First-principles data

[r2SCAN meta-GGA] YPtAl₆ (P4/mmm): mean atoms-in-molecules (AIM) basin volume for Y = 17.6 Å³, mean atoms-in-molecules (AIM) basin volume for Pt = 38.4 Å³, mean atoms-in-molecules (AIM) basin volume for Al = 15.1 Å³
[r2SCAN+rVV10] K₂YGaI₆ (R3): mean atoms-in-molecules (AIM) basin volume for K = 23.4 Å³, mean atoms-in-molecules (AIM) basin volume for Y = 16.0 Å³, mean atoms-in-molecules (AIM) basin volume for Ga = 24.1 Å³, mean atoms-in-molecules (AIM) basin volume for I = 55.0 Å³
[r2SCAN+rVV10] In(NH3)(NH2)F2 (P21/c): mean atoms-in-molecules (AIM) basin volume for In = 12.4 Å³, mean atoms-in-molecules (AIM) basin volume for N = 15.5 Å³, mean atoms-in-molecules (AIM) basin volume for H = 3.0 Å³, mean atoms-in-molecules (AIM) basin volume for F = 14.6 Å³
[r2SCAN meta-GGA] NaTlTiO3 (C2/c): mean atoms-in-molecules (AIM) basin volume for Na = 7.9 Å³, mean atoms-in-molecules (AIM) basin volume for Tl = 27.5 Å³, mean atoms-in-molecules (AIM) basin volume for Ti = 7.5 Å³, mean atoms-in-molecules (AIM) basin volume for O = 15.2 Å³
[r2SCAN meta-GGA] ordered Mg₀.₂Zn₀.₈Pt (P4/mmm): mean atoms-in-molecules (AIM) basin volume for Mg = 5.2 Å³, mean atoms-in-molecules (AIM) basin volume for Pt = 19.7 Å³, mean atoms-in-molecules (AIM) basin volume for Zn = 10.1 Å³
[r2SCAN+rVV10] CaGaSb (Pnma): mean atoms-in-molecules (AIM) basin volume for Ca = 15.5 Å³, mean atoms-in-molecules (AIM) basin volume for Ga = 27.8 Å³, mean atoms-in-molecules (AIM) basin volume for Sb = 39.7 Å³
[r2SCAN meta-GGA] Sr₂Ag₂Al (C2/m): mean atoms-in-molecules (AIM) basin volume for Sr = 22.6 Å³, mean atoms-in-molecules (AIM) basin volume for Ag = 36.8 Å³, mean atoms-in-molecules (AIM) basin volume for Al = 21.2 Å³
[r2SCAN meta-GGA] ScVNi₂Sn₂ (Pmn2₁): mean atoms-in-molecules (AIM) basin volume for Sc = 11.2 Å³, mean atoms-in-molecules (AIM) basin volume for V = 12.0 Å³, mean atoms-in-molecules (AIM) basin volume for Ni = 17.1 Å³, mean atoms-in-molecules (AIM) basin volume for Sn = 23.9 Å³
[r2SCAN+rVV10] Bi₂SnS₄ (C2/m): mean atoms-in-molecules (AIM) basin volume for Bi = 22.6 Å³, mean atoms-in-molecules (AIM) basin volume for Sn = 21.5 Å³, mean atoms-in-molecules (AIM) basin volume for S = 27.9 Å³
[r2SCAN meta-GGA] Ba₅Zr₂N₆ (C2/c): mean atoms-in-molecules (AIM) basin volume for Ba = 29.1 Å³, mean atoms-in-molecules (AIM) basin volume for Zr = 13.7 Å³, mean atoms-in-molecules (AIM) basin volume for N = 22.4 Å³
[r2SCAN meta-GGA] CaHfRh (P4/nmm): mean atoms-in-molecules (AIM) basin volume for Ca = 16.9 Å³, mean atoms-in-molecules (AIM) basin volume for Hf = 17.2 Å³, mean atoms-in-molecules (AIM) basin volume for Rh = 39.4 Å³
[r2SCAN meta-GGA] Na₃AgU₂S₆ (C2/m): mean atoms-in-molecules (AIM) basin volume for Na = 9.4 Å³, mean atoms-in-molecules (AIM) basin volume for Ag = 20.2 Å³, mean atoms-in-molecules (AIM) basin volume for U = 19.4 Å³, mean atoms-in-molecules (AIM) basin volume for S = 30.9 Å³